HSE06 ΔSCF on r²SCAN+rVV10 geometries run on hydroxylated (-111) surface of monoclinic HfO2 with 2.3 terminal and 2.3 bridging OH groups per nm², Hf atom (in C2H7HfNO; bonded to O and N, and to 3 O of the surface) of the adsorbed product of the step (O)2Hf(NMe2)2* + H2O → (O)2Hf(NMe2)(OH)* + HNMe2 (earlier: Hf(NMe2)4 binds at O-H and loses NMe2 as HNMe2, then the grafted group loses NMe2 as HNMe2 to another O-H), surface coverage 0.76 nm⁻² (remark: its lab check passed, but had no case like this; its calibration, in a metal, may not carry over; the product may have lower forms; less sure for a transition metal in a compound) finished: Hf 4f7/2 BE (vs. E_vac of the adsorbate-free surface, one-point calibration to experiment) = 20.94 eV